La-Ag-Zn compound LaAg5Zn7 (space group C2) | DFT (PBEsol) | mean atomic volume: 17.1 Å³ per atom
lanthanum cobalt carbide (LaCoC) (space group P2_1/c), (010) facet, 9.3-Å-thick slab | DFT (PBEsol) | work function: 2.62 eV
HfH2Se2 (space group P-1), neutral H-site vacancy, cell size N_atoms = 35 | r2SCAN meta-GGA | avg. 1NN radial relaxation around the defect (+ outward, − inward): 2.235 Å | maximum displacement of a host atom from its unrelaxed position: 2.601 Å
Hf-Nb-Zn compound Hf2Nb2Zn (space group I4/mmm), (110) facet, 4.7-Å-thick slab | DFT-LDA | calculated band-gap energy: 0.00 eV
NbCrN (space group P4/nmm), (110) surface, 6.4 Å film | PET-OMat-S (machine-learned potential) | γ_surf: 1.64 J/m^2
LiTlSSe (space group C2), P on the S site, substitution level 1/10 | DFT (PBEsol) | net spin magnetic moment per cell: 1 Bohr magnetons | maximum local spin moment: 0.460 Bohr magnetons
Hf-Co-Al compound HfCoAl2, (001)-oriented film, slab thickness of about 13 Å, indexed in the ordered cell, Al atoms nearest the surface replaced with Ga | DFT (PBEsol) | average nearest-neighbor distance: 2.458 Å | vertical distance between the top and bottom atoms: 12.31 Å | separation between a replacement atom and the closest atom in the rest of the thin film: 2.405 Å
Sc-Ni-In compound Sc2NiIn (space group P4/mmm), neutral interstitial C atom, cell size N_atoms = 32 | DFT-LDA | N(E) within ~0.4 eV of EF: 0.626 states/eV per atom
ZrCo2P2 (space group P-3m1), (11-20) surface, 3.6 Å film | HSE06 hybrid DFT (remark: doubtful: it includes the strain energy of another functional's geometry) | γ_surf: 1.91 J/m^2
Ir-Ni compound IrNi5 (space group C2/m), (110) facet, 12.8-Å-thick slab | HSE06 hybrid DFT (remark: doubtful: the cells may be in different spin or electronic states, so their differences needn't come from the stated change) | work function: 4.58 eV
InGa2AlP4 (space group P3m1), (11-20) surface, 5.9 Å film | DFT (PBEsol) | γ_surf: 0.78 J/m^2
β-Mn3Al9Si, Ag on the Mn site, substitution level 1/6 | AM05 (remark: doubtful: it includes the strain energy of another functional's geometry) | ΔE_sub: 1.88 eV